Task: estimate the HSE06 result for a (001) slab of KNaZnSe2 (space group No. 15) (8.1-Å-thick slab).
Answer: IP 5.20 eV

Task: estimate the HISS+SOC result for a (001) slab of IrInO4 (space group No. 13) (7.9-Å-thick slab).
Answer: IP 7.60 eV

Q: What does GGA-PBEsol give for C substituting for P (next to 2 Al and 2 B) in GaAl3B2P6 (space group C2) (1 in 18) (remark: doubtful: the cell isn't fully relaxed)?
A: The substitution energy is 2.22 eV.

Task: estimate the r²SCAN+SOC result for BaIrIn2 (space group No. 63) (remark: doubtful: it includes the strain energy of another functional's geometry).
Answer: enthalpy of formation -0.49 eV/atom